Calculated properties

At the HSE06 + spin-orbit coupling level, electrons in monoclinic BaBiO3 (C2/m) shows a thermoelectric power (TEP) at 300 K with doping of 1e+18 per cubic centimetre of -351 μV/K, a thermoelectric power (TEP) at 300 K with doping of 1e+19 per cubic centimetre of -177 μV/K and a thermoelectric power (TEP) at 300 K with doping of 1e+20 per cubic centimetre of -67 μV/K.
At the r2SCAN level, La2Ta2O7F2 (C2/m) shows an O rms displacement from equilibrium along a, ⟨u_a²⟩^(1/2), at 298 K of 0.091 Å, an rms displacement of O along the b axis at 298 K of 0.085 Å, a 298 K rms displacement ⟨u_c²⟩^(1/2) of oxygen atoms of 0.085 Å, a F rms displacement from equilibrium along a, ⟨u_a²⟩^(1/2), at 298 K of 0.111 Å, an rms displacement of F along the b axis at 298 K of 0.094 Å and a 298 K rms displacement ⟨u_c²⟩^(1/2) of fluorine atoms of 0.095 Å.
According to r²SCAN + spin-orbit coupling, germanium(IV) sulfide (P4_2/nmc) has an undoped Seebeck coefficient at 900 K of -472 μV/K.
According to r2SCAN, PrFeGe3 (I4mm) has a one-dimensional rms displacement of Pr atoms at 298 K of 0.084 Å, a one-dimensional rms displacement of Fe atoms at 298 K of 0.071 Å and a one-dimensional rms displacement of Ge atoms at 298 K of 0.090 Å.
According to r²SCAN+rVV10 and r²SCAN, MgBe2Te3 (Cc) (remark: signs depend on the cell's orientation) has a piezoelectric polarisation per unit strain, e11 of -0.03 C m⁻², a piezoelectric polarisation per unit strain, e12 of 0.00 C m⁻², a piezoelectric polarisation per unit strain, e13 of 0.02 C m⁻², a piezoelectric polarisation per unit strain, e15 of -0.04 C m⁻², a piezoelectric polarisation per unit strain, e24 of -0.04 C m⁻² and a piezoelectric polarisation per unit strain, e26 of 0.01 C m⁻².
According to r2SCAN, H-lanthanum orthoborate (P2_1/m) has a largest phonon frequency in the Brillouin zone of 1383 1/cm, a maximum longitudinal phonon frequency at the Gamma point of 1383 1/cm, an average phonon frequency of 481 1/cm, a Debye temperature from the mean phonon frequency of 923 K, a largest phonon band gap of 270 1/cm and a vibrational energy at 0 K of 89.5 meV/atom.
At the r2SCAN level, Ca2BiVO6 (Cmc2_1) shows a frequency of the highest polar LO mode of 876 1/cm.
At the r2SCAN level, YbAuSb (P6_3mc) shows a one-dimensional rms displacement of Yb atoms at 0 K of 0.040 Å, a one-dimensional rms displacement of Au atoms at 0 K of 0.044 Å and a one-dimensional rms displacement of Sb atoms at 0 K of 0.038 Å.